ordered Co₃Al₂.₅Ga₁.₅ (space group Pm)
functional: N12
remark: doubtful: it includes the strain energy of another functional's geometry
E_mix (ref. Co₃Ga₄ and Co₃Al₄, both R3̄m): -2.367 meV/atom